- Cs2OsCl5Br (I4mm, tetragonal), (100) surface plane, 14.6 Å thick layer: DFT-HSE06 E_vac − E_VBM 6.24 eV